Compound  Space group  Theory  Magnetic moment [μB/atom]
potassium iodate (KIO3)  R3c  r²SCAN  0.00